Computed values

crystal  symmetry  case  method  remark  result  lab value
trigonal ordered Ge$_{0.75}$Si$_{0.25}$  P3m1, trigonal  +3.6% shear deformation between [1$\bar{1}$00] and [0001]  GFN1-xTB (tight binding)  -  frequency of the lowest Γ-point optical mode (negative values denote imaginary frequencies) 54.49 cm⁻¹  -
cubic CuAl$_3$  Pm$\bar{3}$m, cubic  -  LDA  -  bulk modulus K 106 GPa  -
monoclinic MgCdZn$_2$O$_4$  Pm, monoclinic  under biaxial strain of +3% in the (100) plane, other dimensions fixed  HSE06@PBE  -  calculated direct gap E$_g$,dir 2.187 eV  -
Li2Fe3TeO8  P63mc  at 3 GPa  PBE  -  magnetization M 0.84 μ_B/atom  -
L12 PtNi3  Pm-3m  at 6 GPa  MEAM (force field)  without LO-TO splitting  highest optical phonon frequency at Γ 294 cm⁻¹  -
rhombohedral Li$_3$SI  R3, rhombohedral  -  PBE  -  V/N 21.2 Å³ per atom  -
monoclinic TiNb$_2$N$_3$  C2/m, monoclinic  biaxially strained by -3.6% in the (001) plane  r²SCAN+D3(BJ)  -  N(E) within ~0.4 eV of E$_F$ 0.416 states/eV per atom  -
CaCl$_2$  -  free-standing 2D crystal  r²SCAN+D3(BJ)  -  CBM depth below vacuum 2.14 eV  -
trigonal Al$_2$NP  P3m1, trigonal  biaxially strained by +1% in the (0001) plane  RPBE+D3  -  frequency of the lowest Γ-point optical mode (negative values denote imaginary frequencies) 143.2 cm⁻¹  -
orthorhombic IrPtGe$_2$  Pmc2$_1$, orthorhombic  -  LDA  doubtful: it includes the strain energy of another functional's geometry  formation enthalpy -0.45 eV per atom  -
hexagonal YAsSe$_2$Te$_2$  P$\bar{6}$m2, hexagonal  -  PBE+D3(BJ)  -  V/N 26.9 Å³ per atom  -
MgZn2-type ZrRu$_2$  -  at 4.5 GPa  r2SCAN  -  calculated band gap 0.00 eV  ZrRu2 (C14, P63/mmc) at ambient pressure: band gap = 0 eV (a metal, no gap)